Simulation summary

| crystal | space group | theory | remark | E_mix (ref. Ba2Cu and Ba2Au, both I4/mmm) [meV per atom] |
|---|---|---|---|---|
| Ba8Cu3Au | C2/m, monoclinic | HSEsol+SOC | doubtful: it includes the strain energy of another functional's geometry | -3.222 |